First-principles data

r²SCAN+rVV10 run on In10 Rb3 Sb7 [Cc] finished: ΔEf = -0.3 eV per atom
r²SCAN+rVV10 run on Ni5 Sn1 Te2 [I4/mmm] (remark: the magnetic order is undecided) finished: maximum local moment m_max = 0.19 μ_B, magnetization = 0.00 T, modulus of the electron spin polarization P(EF) = 0.00 %, E(lowest non-FM order) − E(FM) = -1 meV per magnetic atom
r2SCAN run on LiZrPtIn [F-43m] finished: density = 9.83 g cm⁻³, ΔE vs. competing phases = -73 meV/atom
phonons at Γ and the response to a field (r²SCAN+rVV10) run on Se2 Sn3 Te1 [Pnma], temperature: 600, bands: hse06, carriers: electrons, doping: 19 finished: relative permittivity εr (static, AMSET input) = 32.0, effective polar optical phonon energy = 20 meV
AMSET without the carriers' screening of phonons (r²SCAN's bands fitted to HSE06's, with spin-orbit coupling) run on Ge1 Pb3 S1 Te3 [R3m], temperature: 300, bands: hse06, carriers: holes, doping: 19 finished: AMSET-predicted Seebeck coefficient α at nh = 10¹⁹ cm⁻³ and T = 300 K = 246 μV K⁻¹, p-type PF_max (AMSET, 300 K) = 13.2 μW/(cm K²), (S²σ)_max for hole doping along the highest-PF axis (AMSET, T = 300 K) = 13.8 μW/(cm K²), thermoelectric power factor (PF) anisotropy ratio, best/worst axis, with hole doping optimized for the best axis (AMSET, T = 300 K) = 1.0, maximum p-type thermoelectric figure of merit at room temperature (assumed κL) = 0.20
r²SCAN+rVV10 run on Cu3 S3 Se1 V1 [R3m] finished: ΔEf = -0.7 eV per atom
r2SCAN run on Ce1 O16 Zr7 [P-4m2] finished: V/N = 15 Å³/atom
the Boltzmann equation for a metal (on r²SCAN's electron-phonon coupling, with PBEsol's spin-orbit correction) run on MgHf2N3 [P-3m1], spin-orbit: if heavy finished: ρph(300 K) from r2SCAN with any SOC correction = 55.21 μΩ cm, ρel-ph (T = 300 K, lowest-resistivity direction) = 41.01 μΩ cm, resistivity anisotropy ρ_max/ρ_min = 4.38, electron λ_mfp (300 K, r2SCAN, any SOC correction applied) = 3.3 nm, electron Drude lifetime τD at room temperature from r2SCAN, with spin–orbit correction if any = 4.1 fs, r2SCAN resistivity of a square wire of width 8 nm at room temperature, including any spin-orbit correction = 53.6 μΩ cm